Simulation summary

formula	system	functional	remark	vertical (+1 → 0) level relative to the valence band maximum of 4H-SiC [eV]	structural relaxation energy after vertical charging, q = +1 to q = 0 [eV]	ΔQ (+1/0) [amu^½ Å]
C in place of Si close to the boundary between the SiO2 film and the 4H-SiC(1-100) substrate	5.8 Å from interface 1 in a-SiO2, coordinated by 4 O	HSE06 hybrid DFT	one site in one model; includes a wider rearrangement of the stack; not converged with the cell's size; its depth differs with its charge; this method missed its lab check; includes rebonding	1.87	1.87	17.0